First-principles data

Crystal; Case; Theory; Remark; Isotropic ¹⁷O hyperfine coupling [MHz]; Principal ¹⁷O hyperfine value (smallest in size) [MHz]; Principal ¹⁷O hyperfine value (middle in size) [MHz]; Principal ¹⁷O hyperfine value (largest in size) [MHz]
amorphous In-Ga-Zn oxide (In:Ga:Zn = 3:1:1); "O atom (neighbours In at 2.08 Å (which has 4 O), In at 2.21 Å (5 O), In at 2.32 Å (6 O), In at 2.34 Å (4 O); 3.19 Å from the defect) at an O vacancy holding one H (charge 0; as H on metal; the missing O was bonded to 1 In and 3 Zn; nearest metals Zn at 2.0 Å, Zn at 2.0 Å, In at 2.2 Å, Zn at 2.8 Å and In at 3.0 Å)"; HSE06 on r2SCAN geometries; "not checked against measurements; a learned potential made the glass; it may ionize in a larger cell; this form is never the stable one in HSE06"; -132; -111; -111; -174
amorphous multicomponent oxide with In, Ga and Zn cations in a mole ratio of 2:1:1; "O atom (neighbours Zn at 2.01 Å (which has 4 O), In at 2.16 Å (5 O), In at 2.23 Å (5 O), In at 2.31 Å (6 O); 2.75 Å from the defect) at an O vacancy with one H 2.3 Å away (charge 0; as H on metal; the missing O was bonded to 4 In; the metals nearest to the vacant site are In at 1.9 Å, In at 2.3 Å, In at 2.6 Å, In at 2.8 Å and In at 3.5 Å)"; HSE06 on r2SCAN geometries; "not checked against measurements; a learned potential made the glass; this form is never the stable one in HSE06"; -38.9; -32.8; -33.8; -50.0
amorphous GaZnO_x (Ga/Zn = 1/2); "O atom (neighbours Zn at 1.88 Å (which has 2 O), Zn at 1.89 Å (4 O), Zn at 1.93 Å (4 O); 3.45 Å from the defect) at an O vacancy holding one H (charge 0; as H on metal; the missing O was bonded to 1 Ga and 3 Zn; nearest metals Ga at 2.0 Å, Zn at 2.0 Å, Zn at 2.5 Å, Zn at 2.5 Å and Zn at 2.8 Å)"; HSE06 on r2SCAN geometries; "not checked against measurements; a learned potential made the glass; this form is never the stable one in HSE06"; -108; -86.0; -87.0; -150
amorphous Ga-Zn oxide (Ga:Zn = 2:1); "O atom (neighbours Ga at 1.85 Å (which has 4 O), Ga at 1.87 Å (3 O), Zn at 2.15 Å (5 O); 3.6 Å from the defect) at an O vacancy holding one H (charge 0; as H on metal; the missing O was bonded to 2 Ga and 1 Zn; nearest metals Ga at 1.8 Å, Ga at 1.9 Å, Zn at 3.3 Å, Ga at 3.3 Å and Ga at 3.3 Å)"; LAK on r2SCAN geometries; "not checked against measurements; a learned potential made the glass; the structure isn't a minimum in HSE06; it may ionize in a larger cell; this form is never the stable one in HSE06"; -67.2; -54.5; -55.0; -92.1
amorphous In-Ga-Zn oxide (In:Ga:Zn = 1:1:2); "O atom (neighbours Zn at 1.95 Å (which has 4 O), In at 2.16 Å (5 O), In at 2.17 Å (5 O); 3.26 Å from the defect) at an O vacancy with one H 3.6 Å away (charge 0; as H on metal; the missing O was bonded to 1 In, 1 Ga and 2 Zn; the metals nearest to the vacant site are In at 2.0 Å, In at 2.0 Å, Zn at 2.1 Å, Ga at 2.6 Å and Zn at 3.3 Å)"; LAK on r2SCAN geometries; "not checked against measurements; a learned potential made the glass; it may ionize in a larger cell; this form is never the stable one in HSE06"; -80.0; -72.0; -72.0; -96.0
amorphous InGaO_x (In/Ga = 1/5); "O atom (neighbours Ga at 1.78 Å (which has 3 O), In at 2.05 Å (5 O), In at 2.14 Å (6 O); 3.09 Å from the defect) at an O vacancy (charge +1; the missing O was bonded to 3 Ga; nearest metals Ga at 1.9 Å, Ga at 2.0 Å, Ga at 2.4 Å, Ga at 2.9 Å and In at 3.7 Å)"; HSE06 on r2SCAN geometries; "not checked against measurements; a learned potential made the glass; this form is never the stable one in HSE06"; -25.0; -16.6; -16.9; -41.5
amorphous multicomponent oxide with In, Ga and Zn cations in a mole ratio of 3:2:1; "O atom (neighbours Ga at 1.87 Å (which has 3 O), In at 2.14 Å (5 O), In at 2.28 Å (6 O), In at 2.49 Å (5 O); 2.58 Å from the defect) at an O vacancy with one H 3.4 Å away (charge 0; as H on metal; the missing O was bonded to 2 In and 2 Ga; the metals nearest to the vacant site are Ga at 1.9 Å, In at 2.0 Å, Zn at 2.2 Å, Ga at 2.9 Å and Zn at 3.7 Å)"; r²SCAN; "not checked against measurements; a learned potential made the glass; this form is never the stable one in HSE06"; -70.0; -45.0; -46.0; -119
amorphous Ga-Zn oxide (Ga:Zn = 5:1); "O atom (neighbours Ga at 1.84 Å (which has 4 O), Zn at 1.87 Å (4 O), Ga at 1.91 Å (3 O); 2.93 Å from the defect) at an O vacancy holding one H (charge 0; as H on metal; the missing O was bonded to 3 Ga; nearest metals Ga at 2.0 Å, Ga at 2.0 Å, Ga at 2.1 Å, Ga at 3.2 Å and Ga at 3.4 Å)"; HSE06 on r2SCAN geometries; "not checked against measurements; a learned potential made the glass; it may ionize in a larger cell; this form is never the stable one in HSE06"; -161; -153; -154; -177
amorphous multicomponent oxide with In, Ga and Zn cations in a mole ratio of 4:2:3; "O atom (neighbours Zn at 1.89 Å (which has 4 O), In at 2.20 Å (3 O), In at 2.21 Å (6 O), In at 2.25 Å (6 O); 3.64 Å from the defect) at an O vacancy holding one H (charge 0; as H on metal; the missing O was bonded to 2 In and 1 Zn; nearest metals Zn at 1.9 Å, In at 1.9 Å, In at 2.9 Å, In at 2.9 Å and Ga at 3.2 Å)"; HSE06 on r2SCAN geometries; "not checked against measurements; a learned potential made the glass; this form is never the stable one in HSE06"; -50.2; -35.1; -35.2; -80.5